Co3NiCu8 (P-3m1) | PET-OMat-S (machine-learned potential) | cell volume per atom: 11 Å3/atom
TiSiC2 (P63mc, #186) | GLLB-SC | directionally averaged hole effective mass (harmonic mean): 0.847 m₀